Simulation summary

Ir(111) slab with a p(2×2) array of O adatoms in threefold fcc positions (¼ monolayer), surface Ir atom (bonded to 9 Ir, and to C of the adsorbate; 1.1 Å below the adsorbate-free surface's top heavy atom) beside reacted ZnEt2 (split into C2H5Zn (on Ir) and C2H5 (on Ir)), θ = 0.98 nm⁻² by RPBE ΔSCF on r2SCAN+rVV10 geometries (remark: its lab check passed, but had no case like this; other products may be lower) → Ir 4f7/2 binding energy (referenced to the Fermi level, calibrated to one measured line) 60.31 eV, iridium 4f7/2 core-electron binding energy shift (ΔCEBE) from the same level in the substrate -0.50 eV